At the r2SCAN level, trigonal Mg₁₄Ti₇O₁₂N₉ (P-3m1, #164) shows a luminous transmittance in daylight (200 nm film) of 14 % and a 555 nm reflectivity of 10 %. According to r2SCAN, trigonal Ge₃NbN₅ (P-3m1, #164) has a luminous transmittance in daylight (200 nm film) of 7 %, a −ε_1/ε_2 at 555 nm of 0.00, a 555 nm reflectivity of 26 % and a polarised reflectance contrast ΔR at 555 nm of 0 points.